Calculated properties

| compound | space group | case | experiment | functional | remark | result |
|---|---|---|---|---|---|---|
| Sc2HfCu intermetallic | P4/mmm, no. 123 | +0.5% [001] uniaxial strain | - | BEEF-vdW | - | lowest optical phonon at the zone centre (negative if imaginary) 103.2 cm⁻¹ |
| AuMg4 intermetallic | I4/mmm, no. 139 | - | - | MACE-MPA-0 (machine-learned potential) | - | lowest optical phonon at the zone centre (negative if imaginary) 66.30 cm⁻¹ |
| Bi2STeCl2 | P3m1, no. 156 | +2% [0001] uniaxial strain | - | r2SCAN+D3(BJ) | - | lowest optical phonon at the zone centre (negative if imaginary) 17.93 cm⁻¹ |
| RuNO2F6 | Cmmm, no. 65 | - | - | DFT (LDA) | - | lowest optical phonon at the zone centre (negative if imaginary) -45.82 cm⁻¹ |
| In7P3AsSb3 | R3m | - | - | DFT-PBEsol | metallic, and in good metals electrons carry most of the heat; the lattice part leaves out scattering by electrons, so may be too high | lowest optical phonon at the zone centre (negative if imaginary) 21.78 cm⁻¹; mean lattice thermal conductivity at 300 K 7.082 W/(m K); lattice thermal conductivity across the c axis at 300 K 8.000 W/(m K); lattice thermal conductivity along the c axis at 300 K 5.247 W/(m K); mean lattice thermal conductivity at 300 K with a single isotope of each element 7.104 W/(m K) |
| sodium lithium mercury fluoride NaLiHgF6 | P312, no. 149 | - | - | HSEsol | - | lowest optical phonon at the zone centre (negative if imaginary) -823.1 cm⁻¹ |
| hafnium tin oxide HfSnO4 | I-4m2, no. 119 | (110)-plane biaxial strain: -0.8% | - | DFT-r2SCAN | - | lowest optical phonon at the zone centre (negative if imaginary) 130.8 cm⁻¹; mean lattice thermal conductivity at 300 K 22.12 W/(m K); lattice thermal conductivity across the c axis at 300 K 26.91 W/(m K); lattice thermal conductivity along the c axis at 300 K 12.55 W/(m K); mean lattice thermal conductivity at 300 K with a single isotope of each element 22.42 W/(m K) |
| cubic double perovskite Sr2AlNbO6 | - | -0.8% [110] uniaxial strain | - | r2SCAN+D3(BJ)-ATM | - | lowest optical phonon at the zone centre (negative if imaginary) 21.50 cm⁻¹; mean electronic relative permittivity 4.239; long-wavelength refractive index (mean over directions) 2.059 |
| gold aluminum telluride AuAlTe2 | I-42d, no. 122 | - | - | DFT-HSE06 | - | lowest optical phonon at the zone centre (negative if imaginary) 24.10 cm⁻¹ |
| titanium indium oxide Ti2InO | P63/mmc, no. 194 | - | - | MACE-MPA-0 (machine-learned potential) | - | lowest optical phonon at the zone centre (negative if imaginary) 58.16 cm⁻¹ |
| 2H-SiGe | - | - | - | PET-MAD-S 1.6 (machine-learned potential) | - | lowest optical phonon at the zone centre (negative if imaginary) 81.09 cm⁻¹ |
| niobium telluride NbTe2 | R3m, no. 160 | - | - | HSE06+D3(BJ) | - | lowest optical phonon at the zone centre (negative if imaginary) 111.4 cm⁻¹ |
| BaSrF2 | R-3m | +3% biaxial strain in the (0001) plane, other dimensions held | - | DFT-r2SCAN | - | lowest optical phonon at the zone centre (negative if imaginary) 71.56 cm⁻¹ |
| ScTiAu4Al2 intermetallic | P4/mmm, no. 123 | - | - | DFT-r2SCAN | - | lowest optical phonon at the zone centre (negative if imaginary) 25.61 cm⁻¹ |
| Ti4PdAg3 intermetallic | P4/mmm, no. 123 | - | - | MACE-MPA-0 (machine-learned potential) | - | lowest optical phonon at the zone centre (negative if imaginary) 56.21 cm⁻¹ |
| Ga2At3 | I41/amd, no. 141 | (110)-plane biaxial strain: -0.75% | - | DFT-r2SCAN | - | lowest optical phonon at the zone centre (negative if imaginary) -45.68 cm⁻¹ |
| In3GaP2Sb2 | Cm, no. 8 | P = 3 GPa | - | MACE-MPA-0 (machine-learned potential) | - | lowest optical phonon at the zone centre (negative if imaginary) 39.48 cm⁻¹ |
| thallium aluminum gallium sulfide Tl2AlGaS4 | I-42m, no. 121 | - | - | DFT-r2SCAN | - | lowest optical phonon at the zone centre (negative if imaginary) -61.68 cm⁻¹ |
| silver copper gallium oxide AgCuGa2O4 | P-6m2, no. 187 | - | - | LDA+U | - | lowest optical phonon at the zone centre (negative if imaginary) 43.21 cm⁻¹ |
| InB4NP4 | R3m, no. 160 | constrained to the InB4NAs4 lattice | - | DFT-r2SCAN | - | lowest optical phonon at the zone centre (negative if imaginary) 86.79 cm⁻¹ |
| zirconium cobalt phosphide ZrCo2P2 | P-3m1, no. 164 | +1% [11-20] uniaxial strain | - | MACE-MPA-0 (machine-learned potential) | - | lowest optical phonon at the zone centre (negative if imaginary) 144.5 cm⁻¹ |
| Y4Ti4Si3Ge | I4mm, no. 107 | - | - | DFT-PBEsol | - | lowest optical phonon at the zone centre (negative if imaginary) 111.0 cm⁻¹ |
| scandium aluminum gallium oxide Sc4Al3GaO12 | P-1, no. 2 | - | - | DFT-r2SCAN | - | lowest optical phonon at the zone centre (negative if imaginary) 136.1 cm⁻¹ |
| LiCu3TiS4 | P-43m | - | - | PET-MAD-S 1.6 (machine-learned potential) | - | lowest optical phonon at the zone centre (negative if imaginary) 80.10 cm⁻¹ |
| yttrium chromium fluoride YCrF6 | R-3, no. 148 | -4.5% (0001) biaxial strain, out-of-plane dimension fixed | - | DFT-HSE06 | - | lowest optical phonon at the zone centre (negative if imaginary) 81.88 cm⁻¹ |
| D022 NbNi3 | - | - | - | PET-OMat-S (machine-learned potential) | - | lowest optical phonon at the zone centre (negative if imaginary) 172.7 cm⁻¹ |
| Cu2GeS3 | Imm2, no. 44 | - | Cu2GeS3 (high-temperature modification, F-43m): thermal conductivity = 1.2 W/(m K) (sample with excess chalcogen) | DFT-r2SCAN | - | lowest optical phonon at the zone centre (negative if imaginary) 68.53 cm⁻¹; mean lattice thermal conductivity at 300 K 6.520 W/(m K); mean lattice thermal conductivity at 300 K with a single isotope of each element 6.576 W/(m K) |
| Cr2Mn3Al intermetallic | P4/mmm, no. 123 | - | - | DFT-HSE06 | - | lowest optical phonon at the zone centre (negative if imaginary) 157.7 cm⁻¹ |
| Lu2O2Te | P-3m1, no. 164 | (10-10)-plane biaxial strain: -1% | - | DFT-HSE06 | - | lowest optical phonon at the zone centre (negative if imaginary) 100.3 cm⁻¹ |
| Sc4Co | I4/m | - | - | DFT-PBEsol | - | lowest optical phonon at the zone centre (negative if imaginary) 85.29 cm⁻¹ |
| magnesium telluride MgTe | R3m, no. 160 | P = 1 GPa | - | DFT-r2SCAN | - | lowest optical phonon at the zone centre (negative if imaginary) 35.70 cm⁻¹; mean lattice thermal conductivity at 300 K 11.58 W/(m K); lattice thermal conductivity across the c axis at 300 K 11.57 W/(m K); lattice thermal conductivity along the c axis at 300 K 11.60 W/(m K); mean lattice thermal conductivity at 300 K with a single isotope of each element 12.08 W/(m K) |
| Hf3Mn2Pd intermetallic | P4/mmm, no. 123 | - | - | DFT-HSE06 | - | lowest optical phonon at the zone centre (negative if imaginary) 72.92 cm⁻¹ |